r2SCAN+rVV10 predicts that a heterobilayer of SnSSe atop ZrSe₂ obtained from AbC CbA stacking by shifting the upper layer 7/12 of the cell's long diagonal, S-Sn-Se from the bottom (sites lettered from the bottom, anions in capitals, strained to a common lattice, AbC AcB is at 1/3) (remark: not checked against measurements) has an energy referenced to the AbC AcB stacking order of 17.00 meV per unit cell, a d_int (distance between the layers' facing atomic planes) of 3.167 Å and an electrostatic potential step Δφ across the slab (vacuum above minus below) of 240.2 mV.
r2SCAN+rVV10 gives AbC BaC-stacked HfSSe on SnS₂, with HfSSe ordered Se-Hf-S from the bottom (sites lettered from the bottom, anions in capitals, strained to a common lattice) (remark: not checked against measurements) an energy referenced to the AbC AcB stacking order of -7.53 meV per unit cell, a d_int (distance between the layers' facing atomic planes) of 3.104 Å, an electrostatic potential step Δφ across the slab (vacuum above minus below) of 14.1 mV, an interlayer shear mode frequency in the rigid-layer approximation of 16.5 cm-1, a rigid-layer breathing mode frequency of 30.7 cm-1 and an electron transfer between the layers (positive when the upper layer gains electrons) of -0.15 ×10¹² cm⁻².